Calculated properties

bare Cu(111) slab, surface Cu atom (bonded to 9 Cu, and to O of the adsorbate; 0.1 Å above the adsorbate-free surface's top heavy atom; one of 4 alike) beside intact adsorbed Sn(OMe)4, areal coverage of 1.14 per square nanometer by PBEsol ΔSCF on r²SCAN+rVV10 geometries (remark: its lab check passed, but had no case like this; partly dissociated, with a bond stretched by over 18%) -> EB(Cu 2p3/2) (EF = 0, calibrated to one experimental line) 932.41 eV, Cu 2p3/2 chemical shift referenced to the substrate's own Cu 2p3/2 line -0.40 eV